Computed values

Zr3TiBi2 in Immm, (101) surface, ending in half a plane of Bi over Zr by r²SCAN => work function 3.9 eV
Pt5MgGe (1 1 2) surface in P4/mmm, no. 123, terminated by 2 Pt, with MgPtGe beneath by r²SCAN => work function 5.1 eV
PtBiTeO6 (10-13) surface in P-31c, no. 163, O-terminated, with PtO2 and O beneath by r²SCAN => work function 5.8 eV
CoY3Si3 (2 0 -1) surface in C2/m, no. 12, Y-terminated, with Y and YSi beneath by r²SCAN => work function 2.5 eV